DFT results

hexagonal LiO (P63/mmc), Be substituting for Li (site 2 of 2), 1 in 16 | DFT (r2SCAN) | cell length a: 3.096 Å | lattice parameter c: 7.853 Å | avg. dopant–NN distance (6 neighbors): 1.891 Å | lattice volume change on a per-atom basis: 1.689 %
chalcopyrite AgGaTe2, Au_Ag, 1/8 substitution | DFT (r2SCAN) | cell length a: 6.353 Å | lattice parameter c: 12.14 Å | avg. dopant–NN distance (4 neighbors): 2.751 Å | lattice volume change on a per-atom basis: -0.279 %
monoclinic WAs2 (No. 12), Y_W, 1/12 substitution | DFT (r2SCAN) | cell length a: 9.176 Å | b lattice parameter: 3.382 Å | lattice parameter c: 7.749 Å | avg. dopant–NN distance (11 neighbors): 2.926 Å | lattice volume change on a per-atom basis: 2.570 %
tetragonal MgIrCu2 (No. 123) | DFT (r2SCAN) | cell length a: 3.776 Å | lattice parameter c: 3.730 Å
tetragonal ordered ScCu2Ga1.5Al0.5 (No. 115), Mn_Cu (site 1 of 3), 1/16 substitution | DFT (r2SCAN) | cell length a: 3.879 Å | lattice parameter c: 10.48 Å | avg. dopant–NN distance (4 neighbors): 2.508 Å | lattice volume change on a per-atom basis: 0.556 %
andalusite (Al2SiO5), In_Al (6-fold site), 1/8 substitution | hybrid DFT (HSE06) | cell length a: 7.830 Å | b lattice parameter: 7.958 Å | lattice parameter c: 5.688 Å | avg. dopant–NN distance (6 neighbors): 2.125 Å | lattice volume change on a per-atom basis: 3.703 %
LiNbO3-type MgTiO3 | hybrid DFT (HSE06) | cell length a: 5.060 Å | lattice parameter c: 13.70 Å | calculated density: 3.942 g/cm^3 | avg. NN distance rNN: 1.882 Å | minimum nearest-neighbour distance: 1.841 Å [expt.: a = 5.077, c = 13.716 Å (LiNbO3-type, quenched from 21 GPa and 1600 °C, measured at ambient pressure, powder X-ray diffraction); MgTiO3 (hexagonal, R-3): density 3.85 g/cm³ (298 K)]
monoclinic Ga3Al4N7 (No. 12) | DFT (r2SCAN) | cell length a: 9.220 Å | b lattice parameter: 4.116 Å | lattice parameter c: 6.515 Å